Calculated properties

formula; space group; functional; remark; shortest distance between two atoms [Å]
Sc3AsTe2; C2/c; r2SCAN; -; 2.694
Sc4ZrRh; C2/m; r2SCAN; -; 2.663
TiNb10; C2/m; r2SCAN; -; 2.826
ZrGeO4; P21/c; r2SCAN; -; 1.861
YC; C2/m; r2SCAN; -; 1.439
TlFeSe2; C2/m; r2SCAN; "not the ground state; doubtful"; 2.239
CaSe2O5; C2/c; HSE06; -; 1.643
FeIr5; Cm; r2SCAN; -; 2.659
Sc5S6; C2/m; r2SCAN; -; 2.572
HgZn2S3; P21; HSE06; -; 2.335
InGaAl2N4; C2/m; r2SCAN; -; 2.009
WPt3Ni; C2/c; r2SCAN; -; 2.677
La2WMoC3; Cm; r2SCAN; -; 2.044
Y6SiTe3S2; C2/m; r2SCAN; -; 2.783
In4NP2As; Cm; r2SCAN; -; 2.179
KZrSe2F; P21/m; r2SCAN; -; 1.999
La2NSeF; C2/m; HSE06; -; 2.335
Sm3SbO3; C2/m; PBEsol; -; 2.231
Cs2PbBr4; C2/m; HSE06; -; 3.020
Pd4Au2Cu5; C2/m; r2SCAN; -; 2.628
Ag5Zn2Ga4; C2/m; r2SCAN; -; 2.676
Ba3Si2As4; C2/c; HSE06; -; 2.354
FeAsSe; P21/c; r2SCAN; -; 2.305
Fe4Pt2Pd3; C2/m; r2SCAN; -; 2.639
Pd2AgSn8; C2/m; r2SCAN; -; 2.724
K2Sn3Te5; C2/m; HSE06; -; 2.830
TiTa2W4; C2/m; r2SCAN; -; 2.738
In2V2O7; C2/m; PBEsol; -; 1.751
SrV2O6; C2/c; r2SCAN; -; 1.644
Ru2CuAl6; C2/m; r2SCAN; -; 2.552
Pd2Au6Al; C2/m; PBEsol; -; 2.509
TaPt2Se3Te3; Cm; r2SCAN; -; 2.453